Simulation summary

AlGa₂BSb₄ (space group No. 121); DFT-PBEsol; hole effective mass (harmonic mean over directions) 0.106 m0; Voigt–Reuss–Hill shear modulus 37.87 GPa; Young's modulus (Voigt–Reuss–Hill average) 94.39 GPa; stiffness matrix element C11 99.70 GPa; stiffness matrix element C12 44.06 GPa
GaAl2P3 (space group Immm); rev-vdW-DF2; density of states within about 0.2 eV of the Fermi energy 0.443 states/eV per atom
Al3As2Sb (space group I-4m2), at 6 GPa; DFT-r2SCAN (remark: without LO-TO splitting); top zone-centre optical mode 402 cm⁻¹
IrNb₅ (space group No. 10); HSE12s; calculated band gap 0.00 eV
MgZrIrIn (space group F-43m), +3% biaxial strain in the (001) plane; PET-OMat-S (machine-learned potential); mean atomic volume 18.6 Å³ per atom
VS₂ (space group No. 194), on the lattice of NbS2; revTPSS; maximum atom-resolved spin moment 1.047 μB
CoW (space group Pm-3m); HSE12s (remark: not the ground state); magnetic moment per atom 1.21 μB per atom
LiBSiS₄ (space group No. 82); DFT-HSE06; calculated direct band gap 4.058 eV
Be3MgCd2Se6 (space group C2); PET-MAD-S 1.6 (machine-learned potential); bulk modulus 60 GPa
L12 Pt₃Ti (space group No. 221); DFT-r2SCAN; mean Fermi velocity ⟨vF⟩ 2.656 10⁵ m/s
AgLaBaS₃ (space group No. 63), +3% uniaxial strain along [001]; DFT-r2SCAN; calculated direct band gap 2.440 eV
Sr3Sc4O9 (space group R3); r²SCAN+D3(BJ) (remark: doubtful: it includes the strain energy of another functional's geometry); formation energy per atom -3.59 eV atom⁻¹